Compound  Case  Functional  Remark  Initial-state Zn 1s core-level binding energy shift relative to the Zn average in the defect-free film [eV]  Change in the atom's initial-state Zn 1s binding energy on introducing the defect [eV]
a-InGaZnO4  Zn atom (bonded to 5 O; 3.80 Å from the defect) at an O vacancy (charge 0; the missing O was bonded to 1 In, 1 Ga and 1 Zn; nearest metals In at 1.6 Å, Ga at 1.6 Å, Zn at 2.7 Å, Zn at 3.1 Å and Ga at 3.4 Å)  DFT-r2SCAN  not checked against measurements; a learned potential made the glass; with the core hole its sign may differ  0.17  0.28